DFT results

## Sc<sub>2</sub>Cu<sub>2</sub>Zn<sub>3</sub> intermetallic [C2/m]
DFT (PBEsol) results
mean density of states in a window of roughly ±0.2 eV centred on E<sub>F</sub>: 0.597 states/eV per atom
G<sub>H</sub>: 44.44 GPa
Young's modulus (Voigt–Reuss–Hill average): 116.5 GPa
ν (Hill average): 0.310
polycrystalline longitudinal elastic wave velocity v<sub>l</sub>: 5.039 km/s
v<sub>t</sub> (polycrystal): 2.643 km/s

## Ta<sub>4</sub>PtNi intermetallic [P4/mcc], (101) face, 7.8 Å thick film
BEEF-vdW results
mean density of states in a window of roughly ±0.2 eV centred on E<sub>F</sub>: 0.954 states/eV per atom